First-principles data

| Compound | Case | Functional | Remark | Result |
|---|---|---|---|---|
| methylated amorphous SiO2 (a model of SiOCH), with 2.8 Si-CH3 and 1.4 OH per nm² | reaction triazole → C2H2N3* + H* (by N-H scission, opening one of the surface's Si-O bonds; triazole = 1,2,4-triazole), 1.45 nm² cell | ωB97M-V//r2SCAN+rVV10 | r2SCAN+rVV10 missed its lab check on barriers; one patch of a glass that a learned potential made; the slab may have a lower form | transition-state energy relative to the adsorbed state 2.25 eV; energy of the transition state with respect to the separated reactants 1.26 eV |
| otherwise Cl-terminated Si(001)-(2×1) | reaction SiH3Cl(g) → SiH2Cl* + H* (dissociative adsorption) at the two atoms of one dimer (bare Si and bare Si), computational cell spanning 2.36 nm^2 | HSE06-D3(BJ)//r2SCAN+rVV10 | r2SCAN+rVV10 missed its lab check on barriers | barrier height ΔE‡ referenced to the adsorbed reactant state 0.19 eV; barrier height measured from the separated reactants -0.61 eV; reverse barrier 1.97 eV |